Simulation summary

compound & space group & functional & remark & result \\
\hline
GdScCu2O2Te2 & P4mm & r²SCAN & - & C$_{11}$ 169.1 GPa; C$_{12}$ 45.33 GPa; C$_{13}$ 51.95 GPa; C$_{33}$ 117.7 GPa; C$_{44}$ -1.42 GPa; largest single-site spin moment (m$_{max}$) 6.914 Bohr magnetons \\
AgCuSn2 & P4/mmm & PET-OMat-S (machine-learned potential) & - & C$_{11}$ 76.90 GPa; C$_{12}$ 56.32 GPa; C$_{13}$ 46.53 GPa; C$_{33}$ 89.92 GPa; C$_{44}$ -3.53 GPa \\
Rh$_{3}$CuTi$_{4}$ & P4/mmm, tetragonal & PBEsol & doubtful: the cell is unstable against strain in DFT & C$_{11}$ 186.5 GPa; C$_{12}$ 213.4 GPa; C$_{13}$ 169.9 GPa; C$_{33}$ 229.0 GPa; C$_{44}$ 66.44 GPa \\
ZrPt$_{3}$B & Pm$\bar{3}$m, cubic & HSE06 & doubtful: the cell is unstable against strain in DFT & C$_{11}$ 315.2 GPa; C$_{12}$ 174.2 GPa; C$_{44}$ -56.34 GPa \\
Sn2GeSiAs4 & I-42m & PET-MAD-S 1.6 (machine-learned potential) & doubtful: the cell is unstable against strain in DFT & C$_{11}$ 87.26 GPa; C$_{12}$ 52.79 GPa; C$_{13}$ 26.05 GPa; C$_{33}$ 22.87 GPa; C$_{44}$ 10.02 GPa \\
NaSr$_{2}$Nb$_{3}$O$_{10}$ & P4/mmm, tetragonal & SevenNet-l3i5 (machine-learned potential) & doubtful: the cell is unstable against strain in DFT & C$_{11}$ 253.0 GPa; C$_{12}$ 27.55 GPa; C$_{13}$ 49.77 GPa; C$_{33}$ 113.7 GPa; C$_{44}$ -802.7 GPa \\
Ba3NP & P63/mmc & PBEsol & doubtful: the cell is unstable against strain in DFT & C$_{11}$ 76.91 GPa; C$_{12}$ 18.82 GPa; C$_{13}$ 11.57 GPa; C$_{33}$ 83.11 GPa; C$_{44}$ -19.49 GPa \\
LaZr$_{2}$NbO$_{8}$ & I$\bar{4}$, tetragonal & SevenNet-0+D3(BJ) (machine-learned potential) & doubtful: the cell is unstable against strain in DFT & C$_{11}$ 242.6 GPa; C$_{12}$ 88.72 GPa; C$_{13}$ 95.25 GPa; C$_{33}$ 229.8 GPa; C$_{44}$ 11.95 GPa \\
Ti2FeIr2PdAl2 & P-4m2 & SevenNet-l3i5 (machine-learned potential) & - & C$_{11}$ 286.3 GPa; C$_{12}$ 112.2 GPa; C$_{13}$ 187.3 GPa; C$_{33}$ 220.3 GPa; C$_{44}$ 82.90 GPa \\
AgTaCu$_{2}$ & P$\bar{6}$m2, hexagonal & EAM (force field) & - & C$_{11}$ 84.49 GPa; C$_{12}$ 160.1 GPa; C$_{13}$ 40.60 GPa; C$_{33}$ 152.8 GPa; C$_{44}$ 24.98 GPa \\
BaAlZn$_{2}$Ga$_{2}$ & P$\bar{3}$m1, trigonal & PET-OMat-S (machine-learned potential) & doubtful: the cell is unstable against strain in DFT & C$_{11}$ 69.98 GPa; C$_{12}$ 41.61 GPa; C$_{13}$ 28.42 GPa; C$_{33}$ 68.47 GPa; C$_{44}$ -97.79 GPa \\
Li$_{2}$BaO$_{2}$ & P$\bar{3}$m1, trigonal & BEEF-vdW & - & C$_{11}$ 72.81 GPa; C$_{12}$ 47.29 GPa; C$_{13}$ 42.55 GPa; C$_{33}$ 154.7 GPa; C$_{44}$ 32.43 GPa \\
ZrAuAl & F$\bar{4}$3m, cubic & EAM (force field) & - & C$_{11}$ 74.92 GPa; C$_{12}$ 74.06 GPa; C$_{44}$ -3.65 GPa \\
CsIn2ClBr2 & I4/mmm & PET-MAD-S 1.6 (machine-learned potential) & - & C$_{11}$ 24.49 GPa; C$_{12}$ 19.02 GPa; C$_{13}$ 6.12 GPa; C$_{33}$ 30.68 GPa; C$_{44}$ -18.80 GPa \\
Sc2Au3Zn & P-3m1 & PET-OMat-S (machine-learned potential) & doubtful: the cell is unstable against strain in DFT & C$_{11}$ 127.7 GPa; C$_{12}$ 109.5 GPa; C$_{13}$ 69.43 GPa; C$_{33}$ 166.8 GPa; C$_{44}$ 3.21 GPa \\
TaPt$_{3}$ & Pm$\bar{3}$m, cubic & EAM (force field) & - & C$_{11}$ 187.3 GPa; C$_{12}$ 191.9 GPa; C$_{44}$ 54.70 GPa \\
RhCu$_{2}$Al & I4/mmm, tetragonal & MACE-MPA-0 (machine-learned potential) & - & C$_{11}$ 167.9 GPa; C$_{12}$ 193.1 GPa; C$_{13}$ 114.6 GPa; C$_{33}$ 164.6 GPa; C$_{44}$ 64.36 GPa \\
ScNaTe2 & R3m & PET-OMAD-S+D3(BJ) (machine-learned potential) & doubtful: the cell is unstable against strain in DFT & C$_{11}$ 56.67 GPa; C$_{12}$ 19.98 GPa; C$_{13}$ 21.69 GPa; C$_{33}$ 80.20 GPa; C$_{44}$ -17.14 GPa \\
V4CuZn & P4/mmm & PET-OMat-S (machine-learned potential) & doubtful: the cell is unstable against strain in DFT & C$_{11}$ 263.2 GPa; C$_{12}$ 104.5 GPa; C$_{13}$ 109.3 GPa; C$_{33}$ 240.5 GPa; C$_{44}$ 59.67 GPa \\
Zr2AuZn & I4/mmm & PET-OMat-S (machine-learned potential) & - & C$_{11}$ 136.3 GPa; C$_{12}$ 75.03 GPa; C$_{13}$ 97.27 GPa; C$_{33}$ 173.4 GPa; C$_{44}$ 58.54 GPa \\
KIrS$_{2}$ & R$\bar{3}$m, rhombohedral & PET-OMat-S (machine-learned potential) & - & C$_{11}$ 101.7 GPa; C$_{12}$ 33.33 GPa; C$_{13}$ 26.07 GPa; C$_{33}$ 116.1 GPa; C$_{44}$ -19.55 GPa \\
CdBi$_{3}$N & Pm$\bar{3}$m, cubic & MACE-MPA-0 (machine-learned potential) & - & C$_{11}$ 107.9 GPa; C$_{12}$ 52.07 GPa; C$_{44}$ -4.11 GPa \\
TiMo2Ga & P4/mmm & PET-OMat-S (machine-learned potential) & doubtful: the cell is unstable against strain in DFT & C$_{11}$ 211.2 GPa; C$_{12}$ 229.8 GPa; C$_{13}$ 121.9 GPa; C$_{33}$ 263.8 GPa; C$_{44}$ 76.83 GPa \\
ordered W$_{1.5}$Mo$_{0.5}$Ru & P4/mmm, tetragonal & HSE12s & doubtful: the cell is unstable against strain in DFT & C$_{11}$ 313.2 GPa; C$_{12}$ 388.5 GPa; C$_{13}$ 270.7 GPa; C$_{33}$ 465.6 GPa; C$_{44}$ 161.9 GPa \\
As$_{2}$O$_{2}$Se & I4/mmm, tetragonal & MACE-MPA-0 (machine-learned potential) & - & C$_{11}$ 148.6 GPa; C$_{12}$ 127.0 GPa; C$_{13}$ 39.93 GPa; C$_{33}$ 116.4 GPa; C$_{44}$ -2.43 GPa \\
ScAg$_{5}$ & P4/mmm, tetragonal & PET-OMat-S (machine-learned potential) & - & C$_{11}$ 86.27 GPa; C$_{12}$ 89.38 GPa; C$_{13}$ 77.28 GPa; C$_{33}$ 103.3 GPa; C$_{44}$ 40.87 GPa \\
LaCoZn & P$\bar{6}$m2, hexagonal & HSE06 & doubtful: the cell is unstable against strain in DFT & C$_{11}$ 48.19 GPa; C$_{12}$ 148.4 GPa; C$_{13}$ 56.38 GPa; C$_{33}$ 86.52 GPa; C$_{44}$ 20.06 GPa \\
ScZrGe$_{4}$ & F$\bar{4}$3m, cubic & PBEsol & doubtful: the cell is unstable against strain in DFT & C$_{11}$ 28.17 GPa; C$_{12}$ 114.0 GPa; C$_{44}$ -11.84 GPa \\
NiSnP & F$\bar{4}$3m, cubic & SOGGA11 & doubtful: the cell is unstable against strain in DFT & C$_{11}$ 131.0 GPa; C$_{12}$ 85.44 GPa; C$_{44}$ -18.11 GPa \\
AgCdSeF & P4/nmm, tetragonal & SevenNet-0 (machine-learned potential) & - & C$_{11}$ 82.98 GPa; C$_{12}$ 86.15 GPa; C$_{13}$ 44.34 GPa; C$_{33}$ 84.99 GPa; C$_{44}$ -62.78 GPa \\
Bi$_{3}$GaSe$_{6}$ & R3m, rhombohedral & PET-OMAD-S+D3(BJ) (machine-learned potential) & - & C$_{11}$ 59.36 GPa; C$_{12}$ 61.03 GPa; C$_{13}$ 36.15 GPa; C$_{33}$ 67.15 GPa; C$_{44}$ 13.55 GPa \\
Na$_{2}$HgSiTe$_{4}$ & I$\bar{4}$2m, tetragonal & PBEsol & - & C$_{11}$ 30.29 GPa; C$_{12}$ 25.73 GPa; C$_{13}$ 19.12 GPa; C$_{33}$ 41.50 GPa; C$_{44}$ -4.66 GPa \\